crystal	case	method	remark	result
amorphous gallium-zinc oxide (5:1 Ga:Zn)	Ga atom (bonded to 4 O; 3.52 Å from the defect) at an O vacancy holding one H (charge -1; as H on metal; the missing O was bonded to 3 Ga; nearest metals Ga at 1.3 Å, Ga at 2.0 Å, Ga at 2.4 Å, Ga at 3.0 Å and Ga at 3.5 Å)	LAK on r2SCAN geometries	such values missed their lab check; a learned potential made the glass; metals trap two of the electrons, and in HSE06 such forms are almost never as stable as charge +1	quadrupole coupling C_Q of ⁷¹Ga -15.6 MHz
gaseous CH2NMe2	name: dimethylaminomethyl radical	ωB97M-V//ωB97X-D3(BJ)	the ion is at best metastable	C 2p share of the extra electron's orbital in the relaxed anion 64 %; N 2p share of the extra electron's orbital in the relaxed anion 14 %; C 2s share of the extra electron's orbital in the relaxed anion 8 %; H 1s share of the extra electron's orbital in the relaxed anion 5 %; share of the extra electron's orbital in the relaxed anion that lies outside the free atoms' occupied shells 7 %; root-mean-square radius of the extra electron's orbital in the relaxed anion 1.8 Å